DFT results

According to rev-vdW-DF2//r2SCAN+rVV10, the removal of one surface atom as AsBr3(g) on initially bare GaAs(110), after adsorbing 8.9 Br per nm² (1.35 nm² cell) (remark: not checked against measurements; a rebuilt layer, which a real surface needn't reach; an upper bound) has an E$_{rem}$, lowest value among the sites found, any ligands sourced from the surface of 3.09 eV.
At the r2SCAN+rVV10 level, the removal of one surface atom as Ag(g) on N-adsorbed Ag(111) (θ = 10.4 N/nm², initially adsorbate-free surface) (surface area of 0.86 nm² per cell) (remark: not checked against measurements; a rebuilt layer, which a real surface needn't reach; an upper bound) shows an E$_{rem}$, lowest value among the sites found, any ligands sourced from the surface of 3.89 eV.